DFT results

[r²SCAN] trigonal Pb3 Se1 Te5 Zn3 (space group P3m1, no. 156): crystal density = 6.050 g/cm3, ⟨dNN⟩ = 2.784 Å, cell parameter a = 4.321 Å, unit-cell parameter c = 26.05 Å, Pb-site bond length averaged over the 4 nearest neighbours = 3.157 Å
[r²SCAN] orthorhombic Co6 Ta5 W1 (space group Immm, no. 71), with the lattice vectors of Ta5WMo6: total magnetic moment per atom = 0.99 μB per atom
[HSE] cubic O1 Sc3 Ti1 (space group Pm-3m, no. 221) (remark: not the ground state): V/N = 18.0 Å^3/atom
[r²SCAN] NbMo2Pt2Si6 (space group Cm): E_f = -0.33 eV atom⁻¹
[PET-OMAD-S (machine-learned potential)] tetragonal In4 Ir1 Pt3 Sr2 (space group P-4m2, no. 115), with the lattice vectors of Sr2IrPt3Al4: bulk modulus = 183 GPa
[r²SCAN] cubic Mo1 Ni7 (space group Fm-3m, no. 225): total magnetic moment per atom = 0.27 μB per atom
[rMS-RPBEl] orthorhombic Ga1 Mg3 Sn4 (space group Pmmm, no. 47) (remark: doubtful: it includes the strain energy of another functional's geometry): E_f = -0.12 eV atom⁻¹
[GGA-PBEsol] Co2Ni3Pd3 (space group P2/m), +2% uniaxial strain along [010], other dimensions held: total magnetic moment per atom = 0.83 μB per atom
[GGA-PBEsol] Mn6C2O (space group P42/mnm): V/N = 9.8 Å^3/atom
[GGA-PBEsol] Ga3Al5As8 (space group Cm), Cm order with 58% unlike pairs: V/N = 22.8 Å^3/atom
[HSE] orthorhombic Al3 Mo13 (space group Amm2, no. 38): calculated energy band gap = 0.00 eV
[r2SCAN+SOC] hexagonal Mo3 S8 V1 (space group P6_3/mmc, no. 194) (remark: doubtful: it includes the strain energy of another functional's geometry): relative energy E_rel (reference: Pmm2 ordering) = 2.660 meV atom⁻¹
[PET-OMat-S (machine-learned potential)] Sr2AsI (space group R-3m): isotropic shear modulus μ (Hill approximation) = 15.49 GPa, Young's modulus E in the Hill approximation = 38.55 GPa, single-crystal elastic constant C11 = 51.80 GPa, single-crystal elastic constant C12 = 14.15 GPa, single-crystal elastic constant C13 = 14.63 GPa, single-crystal elastic constant C33 = 38.04 GPa
[HSE06+D3] trigonal Ga7 In1 Se5 Te3 (space group P3m1, no. 156), (0001) biaxial strain, ε = -3%: lattice strain perpendicular to the (0001) planes = 1.439 %
[r²SCAN] hexagonal Cu1 Sc6 Se1 Te1 (space group P-62m, no. 189): DOS within ~0.4 eV of EF = 1.012 states/eV per atom, relative energy E_rel (reference: P-6 ordering) = 1.895 meV atom⁻¹
[HSE06+D3] orthorhombic Br1 Cl1 In2 O2 (space group Pmm2, no. 25), with the lattice vectors of Tl2O2ClBr: ⟨dNN⟩ = 2.315 Å, average In-site bond length (first coordination sphere) = 2.285 Å